Calculated properties

crystal & symmetry & system & functional & remark & result \\
\hline
Si(100)-(2×1) with the dangling bond of each dimer atom saturated by H & - & band of the Si-H stretch of SiH bonded to three Si (3 modes per cell) at the reacting site before the step Si-H* + Si(nPr)Cl3 → Si-Si(nPr)Cl2* + HCl, 1.2 nm² cell & rev-vdW-DF2 & - & mean harmonic wavenumber weighted by IR intensity 2083 cm^-1 \\
β-Si3N4(0001) with 6.0 NH2/nm² and 6.0 NH/nm² & - & band of the bend of NH bonded to two Si (mixed with the antisymmetric Si-N stretch of NH bonded to two Si; the higher in wavenumber of 2 such; 9 modes per cell), 1.5 nm² cell & GGA-PBEsol & such values missed their lab check in r2SCAN+rVV10 & mean harmonic wavenumber weighted by IR intensity 1186 cm^-1 \\
hafnium orthosilicate & I41/amd & Ti_Hf–H_i complex, charge +1, C1 symmetry, local vibrational mode: the highest of 4, mainly a stretch of O-H & HSE06 at r2SCAN's lattice & - & ν_harm 3444 cm^-1 \\
(101)-oriented alpha-cristobalite SiO2 with 4.9 Q3 Si-OH surface sites per nm² & - & gain peak (mostly the O-H stretch of OH bonded to Hf) in the infrared difference spectrum (after less before, reacting groups only, field normal to the surface, 20 cm-1 line width) of the step Hf-O-H* + ZrCl4 → Hf-O-ZrCl3* + HCl (earlier: HfCl4 binds at O-H and loses Cl as HCl, then H2O replaces the grafted group's Cl with OH, releasing HCl (three times)), 1.6 nm² cell & r2SCAN+rVV10 & such values missed their lab check in r2SCAN+rVV10; the product may have lower forms & ν̃_harm 3861 cm^-1 \\